LDA run on monoclinic La₂YAlO₆ (C2/m, no. 12), at the lattice parameters of La₂ScAlO₆ finished: m_e* = 1.02 mₑ
PBEsol run on trigonal MgZn₃S₂Se₂ (P3m1, no. 156), uniaxial strain ε = +2% along [1-100] finished: m_e* = 0.15 mₑ
PBEsol run on rhombohedral ScIn₂AlO₆ (R3, no. 146) (remark: doubtful: the differences between the cells may be largely numerical noise or rounding) finished: m_e* = 0.32 mₑ
PBE run on orthorhombic BaSrHfSnO₆ (Pmmm, no. 47) finished: m_e* = 0.35 mₑ
PBE+D3(BJ) run on orthorhombic HfGeTi₂O₈ (Pmm2, no. 25), sheared by +0.75% between the [010] and [001] axes finished: m_e* = 0.56 mₑ
LDA run on trigonal Ge₂Sc₂S₅ (P-3m1, no. 164) finished: m_e* = 0.36 mₑ
revPBE run on tetragonal GeSi₉ (I-4, no. 82) (remark: doubtful) finished: m_e* = 0.27 mₑ
PBEsol run on In₂GaSb₃Se₉, 2D slab (remark: doubtful) finished: m_e* = 0.13 mₑ
GLLB-SC run on trigonal Ga₂PAs (P3m1, no. 156), ε_biax = +4.5% in the (0001) plane finished: m_e* = 0.13 mₑ
PBE run on rhombohedral BaMgTi₂O₆ (R3m, no. 160) finished: m_e* = 2.19 mₑ
GLLB-SC run on monoclinic Y₂Al₃BN₆ (Cm, no. 8) finished: m_e* = 0.49 mₑ
PBE run on orthorhombic YSc₂In₂N₅ (Immm, no. 71), +2% equibiaxial strain in (100), other strain components zero finished: m_e* = 0.40 mₑ